DFT results

[HSE06 hybrid DFT] GaZrF7 in Cmme: calculated band gap = 7.81 eV
[DD-r2SCANH with spin-orbit coupling] SrNaP in Pnma, no. 62: calculated band gap = 2.62 eV
[an optimally tuned hybrid with spin-orbit coupling] BeLiSb in P63mc, no. 186: calculated band gap = 1.17 eV
[HSE06 hybrid DFT] copper iron sulfide (CuFeS2) in I-42d, no. 122: calculated band gap = 1.58 eV; vs expt.: band gap 0.53 eV (chalcopyrite)
[HSE06 hybrid DFT] Hg4SiS6 in Cc, no. 9: calculated band gap = 1.32 eV
[HSE06 hybrid DFT] BaCd2Sb2 in P-3m1: calculated band gap = 0.53 eV
[DD-r2SCANH with spin-orbit coupling] Zn5CdSr3O9 in Cc, no. 9: calculated band gap = 4.03 eV
[r2SCAN meta-GGA] Ti2FeS4 in Fd-3m, no. 227: calculated band gap = 0.00 eV